GaAlNAs (P222₁)
functional: r2SCAN+rVV10
V/N: 16 A^3/atom

ScTi₂PtN (I4/mcm), (100) surface, d_slab = 8.5 Å
functional: HISS
calculated electronic band gap: 0.0 eV

HfSnPtS6, Bi substituting for Pt in a sheet, 1 in 4
functional: WC
remark: doubtful: it includes the strain energy of another functional's geometry
substitution energy: 1.3 eV

GaAl₃AsP₂Bi (Cm)
functional: HISS
electron band mass: 0.24 m₀

Ca4PbTe5 (I4/mmm), (100) surface, 4.5 Å film
functional: LDA
remark: doubtful: it includes the strain energy of another functional's geometry
surface energy σ: 0.6 J/m2

Sr₂Cu₃O₅ (Cmmm)
functional: SevenNet-0 (machine-learned potential)
V/N: 14 A^3/atom

SrMg2Ag (Cmcm)
functional: PET-OMAD-S (machine-learned potential)
bulk modulus B0: 32 GPa

Rh₂Co₃Ni (P3m1), (112̄0) surface, d_slab = 6.4 Å
functional: r2SCAN
remark: doubtful: it includes the strain energy of another functional's geometry
surface energy σ: 2.3 J/m2

GeBiSbTe₄ (P2), neutral tellurium self-interstitial, 28-atom cell, chemical potentials of the pure elements
functional: r2SCAN
formation enthalpy: 1.0 eV

K₅LiSb₂ (R3̄m)
functional: optB86b-vdW
calculated electronic band gap: 0.7 eV

Mg₅CuNi₂O₈ (P4/mmm), neutral nickel vacancy (site 1 of 2), 32-atom supercell
functional: PBEsol+DMFT
largest long-lived d-shell local moment in the paramagnetic state: 1.867 μB
max. d-shell μ_inst: 1.901 μB

Sc₃Al₃SiN₅ (Cm), intermediate pair
functional: optB88-vdW
remark: doubtful: it includes the strain energy of another functional's geometry
E(pair) − E(isolated defects): -3.425 eV

BaPt₄In (F4̄3m), neutral indium-on-barium antisite, 24-atom supercell
functional: PBEsol
average DOS within approximately ±0.4 eV of the Fermi level: 0.494 states/eV per atom

Ni₂Cu (C2/c)
functional: PBEsol
V/N: 11 A^3/atom

TiCr2 (Fd-3m), Sb substituting for Ti, 25% Sb
functional: r2SCAN
average DOS within approximately ±0.4 eV of the Fermi level: 0.618 states/eV per atom

HfMn₂P₂ (I4/mmm), (100) surface, d_slab = 5.7 Å
functional: r2SCAN
surface energy σ: 1.9 J/m2

Y₉In₃N₂ (P3̄m1), oxygen atom occupying a nitrogen lattice site, 1 in every 4 substituted
functional: SevenNet-0 (machine-learned potential)
substitution energy: -1.9 eV

Nb₂Ir₂GaBi (Fdd2), palladium atom occupying an iridium lattice site, 1 in every 8 substituted
functional: SCAN+rVV10
remark: doubtful: it includes the strain energy of another functional's geometry
substitution energy: 1.4 eV

Ti8Nb (I4/mmm)
functional: PET-MAD-S 1.6 (machine-learned potential)
remark: doubtful: it relaxed to a cell whose proportions differ from the given one's by over 8%
V/N: 18 A^3/atom

chalcopyrite-type ZnGeP₂, cobalt atom occupying a germanium lattice site, 1 in every 8 substituted
functional: HSE06
calculated highest occupied to lowest unoccupied eigenvalue gap: 0.000 eV
total spin magnetic moment of the cell: 1 μB
highest spin moment of any atom: 1.666 μB

TaNb₃Zn₄ (I4mm)
functional: r2SCAN
E_f: 0.1 eV atom⁻¹

In₂Ga₃As₃Sb₂ (I4̄m2), neutral gallium vacancy (next to 4 Sb), 30-atom cell, chemical potentials of the pure elements
functional: PBEsol
formation enthalpy: 2.1 eV

pyrite-type PtP₂ (Pa3̄), neutral platinum vacancy, supercell size: 24 atoms, chemical potential limit: P-rich
functional: PBEsol
formation enthalpy: 3.9 eV

β-PbO₂, (100) surface, d_slab = 7.5 Å
functional: GW (G₀W₀@r2SCAN)
calculated electronic band gap: 1.6 eV
lab value: bulk PbO2 (β, P42/mnm): optical gap 1.7 eV

Ag₂HfCl₆ (P3̄1m)
functional: r2SCAN+D3(BJ)
remark: doubtful
electron band mass: 0.99 m₀

Fe₄Pt₂Pd₂Ni (C2/m), (100) surface, d_slab = 21.5 Å
functional: PBEsol
surface energy σ: 2.2 J/m2

Mg4La2AuAg (Amm2)
functional: r2SCAN
V/N: 25 A^3/atom

AgBO₂ (C2/c)
functional: GW (G₀W₀@r2SCAN)
calculated electronic band gap: 3.6 eV

AsNbO₄ (P1̄)
functional: SevenNet-0+D3(BJ) (machine-learned potential)
remark: without LO-TO splitting
highest-frequency Γ mode without LO–TO splitting: 770 cm-1

Sc₂N (R3̄m), neutral nitrogen vacancy (site 1 of 2), supercell size: 24 atoms, chemical potential limit: N-rich
functional: BEEF-vdW
remark: doubtful: it includes the strain energy of another functional's geometry
formation enthalpy: 4.4 eV

Pt₃Pd (P6₃/mmc), (101̄0) surface, d_slab = 9.4 Å
functional: r2SCAN
average nearest-neighbor distance: 2.690 Å
distance between the top and bottom atomic planes of the slab: 7.155 Å
shortest interatomic distance: 2.667 Å

UFe2Si2 (I4/mmm)
functional: r2SCAN
average DOS within approximately ±0.2 eV of the Fermi level: 0.698 states/eV per atom
spin polarization around the Fermi energy: 35.10 %
highest spin moment of any atom: 2.102 μB